Formula, Space group, System, observed, Method, Result
Tb3Fe2Si3, "Cmcm, no. 63", -, -, r²SCAN, density 7.35 g/cm³; energy above competing phases 43 meV/atom; states at Fermi level 0.60 per eV per atom
VPd6Sb, "Fm-3m, no. 225", -, -, r²SCAN, density 10.88 g/cm³; energy above competing phases 36 meV/atom; cohesive energy 4.29 eV/atom; states at Fermi level 0.25 per eV per atom
GaS2, "Pbcn, no. 60", -, -, r2SCAN+rVV10, density 3.34 g/cm³; energy above competing phases 70 meV/atom; cohesive energy 3.67 eV/atom
NiS, "P42/mmc, no. 131", no spin, "NiS (millerite, R3m): density = 5.374 g/cm³ (from unit cell), cohesive energy = 4.12 eV per atom", r2SCAN+rVV10, density 4.88 g/cm³; cohesive energy 4.44 eV/atom; states at Fermi level 0.10 per eV per atom
BaMoAgP3, "C2221, no. 20", -, -, r²SCAN, density 4.92 g/cm³; energy above competing phases 232 meV/atom; cohesive energy 3.95 eV/atom; states at Fermi level 0.14 per eV per atom
CuZnO2, "C2/m, no. 12", -, -, r2SCAN+U, density 6.72 g/cm³; energy above competing phases 78 meV/atom
MnFeRu2, "Ama2, no. 40", -, -, r²SCAN, density 9.89 g/cm³; energy above competing phases 62 meV/atom; cohesive energy 5.12 eV/atom; states at Fermi level 0.62 per eV per atom
YCo2Cu3, "P6/mmm, no. 191", -, -, PBEsol, density 8.06 g/cm³; energy above competing phases 115 meV/atom; states at Fermi level 0.84 per eV per atom
CaVC, "P4/nmm, no. 129", -, -, r²SCAN, density 3.28 g/cm³; energy above competing phases 195 meV/atom; cohesive energy 5.02 eV/atom; states at Fermi level 0.45 per eV per atom
Ca3Ti3Cu4, Imma, -, -, r²SCAN, density 4.08 g/cm³; energy above competing phases 20 meV/atom; cohesive energy 3.68 eV/atom; states at Fermi level 0.55 per eV per atom
Ti4CO2, "R3m, no. 160", -, -, r2SCAN+rVV10, density 5.08 g/cm³; energy above competing phases 124 meV/atom; cohesive energy 6.63 eV/atom; states at Fermi level 0.42 per eV per atom
Bi4O5S, "Aea2, no. 41", -, -, r2SCAN+rVV10, density 8.65 g/cm³; energy above competing phases 36 meV/atom; cohesive energy 3.94 eV/atom
TmCrGe, Cmcm, -, -, r²SCAN, density 8.39 g/cm³; energy above competing phases 50 meV/atom; states at Fermi level 0.21 per eV per atom
SrTaCu2As3, "Pnma, no. 62", -, -, r²SCAN, density 6.57 g/cm³; energy above competing phases 98 meV/atom; cohesive energy 4.27 eV/atom; states at Fermi level 0.06 per eV per atom
ScIrS3, "P21/m, no. 11", -, -, r2SCAN+rVV10, density 6.02 g/cm³; energy above competing phases 102 meV/atom; cohesive energy 5.47 eV/atom; states at Fermi level 0.28 per eV per atom
CrNiSi2, "R3, no. 146", -, -, r²SCAN, density 5.96 g/cm³; energy above competing phases 75 meV/atom; cohesive energy 4.67 eV/atom; states at Fermi level 0.26 per eV per atom